Computed values

PBEsol gives a 2D form of Na2PdCl6 (space group R-3) (1L) a conduction band minimum below the vacuum level of 5.85 eV. SOGGA gives Hf2Te(100) (space group C2/m) (22.6 Å slab) (remark: doubtful: it includes the strain energy of another functional's geometry) a surface energy of 0.96 J/m². HSE06 gives Ti2W2C3 (space group R3m) a density of states within about 0.4 eV of the Fermi energy of 0.303 states/eV per atom. HSE03 predicts that a 2D form of ZrSiTe (space group P4/nmm) (2-layer) has an E_vac − EF of 5.10 eV. AM05 gives cubic ZrC a density of states within about 0.4 eV of the Fermi energy of 0.161 states/eV per atom. r²SCAN predicts that CaY4Rh5(110) (space group P4/mmm) (4.8 Å slab) has a density of states within about 0.2 eV of the Fermi energy of 0.526 states/eV per atom. PBEsol gives Ag4ZnCdSi2S4Se4 (space group P1) an electron effective mass m* of 0.13 m0. r2SCAN+rVV10 gives a neutral Al antisite on the Sc site in ScZnGaAl (space group Pmmm) (periodic cell with 32 atoms) a density of states within about 0.4 eV of the Fermi energy of 0.321 states/eV per atom. r2SCAN+rVV10 predicts that Nb incorporated on the Zr sublattice in Tl2ZrBr6 (space group R-3) (1/4 substitution) has a net magnetic moment of the simulation cell (spin only) of 1 Bohr magnetons and a largest atomic spin magnetic moment of 0.788 Bohr magnetons. r²SCAN predicts that Hf substituting for Ga (4-fold site) in Ca2Ga2O5 (space group Ima2) (1 in 8) (remark: doubtful) has an energy of substitution of -1.27 eV. HSE06 gives AlGeP(11-20) (space group P3m1) (3.9 Å slab) (remark: doubtful: it includes the strain energy of another functional's geometry) a surface energy of 0.81 J/m². r²SCAN gives Pb8SeSTe6 (space group P-1) an excess enthalpy over a mechanical mixture of C2/m Pb4STe3 and C2/m Pb4SeTe3 of 0.608 meV/atom.